We ran r2SCAN+rVV10 on C14H23NO2 [#2] and found that its enthalpy of formation is -0.23 eV/atom.

When PuBa2TlF8 [#119] is calculated with r2SCAN+U, the enthalpy of formation is -3.80 eV/atom.

We ran r²SCAN on PdIrP [#129] and found that its enthalpy of formation is -0.51 eV/atom.

We ran r2SCAN+rVV10 on InSrNaBr6 [#163] and found that its enthalpy of formation is -1.61 eV/atom.

When Th3As2N2 [C2/m] is calculated with r²SCAN, the enthalpy of formation is -1.80 eV/atom.

When NiCr2V3 [#123] is calculated with r²SCAN, the enthalpy of formation is -0.04 eV/atom.

When Ga8Zn3Mg3 [#71] is calculated with r²SCAN, the enthalpy of formation is -0.06 eV/atom.

When Sn2Zn2Mg2Sr [#166] is calculated with r²SCAN, the enthalpy of formation is -0.32 eV/atom.

We ran r²SCAN on Pt7ScSr2P3 [#119] and found that its enthalpy of formation is -1.11 eV/atom.

When Zn8Au6Cu [#148] is calculated with r²SCAN, the enthalpy of formation is -0.18 eV/atom.

We ran r²SCAN on RuLi6N4 [#137] and found that its enthalpy of formation is -0.49 eV/atom.

We ran r²SCAN on Mo2Ta5 [#12] and found that its enthalpy of formation is -0.14 eV/atom.

We ran r²SCAN on Sr2AuIn8 [P4/mmm] and found that its enthalpy of formation is -0.37 eV/atom.

We ran r2SCAN+rVV10 on V2PdS6 [#12] and found that its enthalpy of formation is -0.75 eV/atom.

We ran r2SCAN+U on K2Mn3(HPO3)4 [R-3m] and found that its enthalpy of formation is -2.03 eV/atom.

When CaAsP [#5] is calculated with r²SCAN, the enthalpy of formation is -0.86 eV/atom.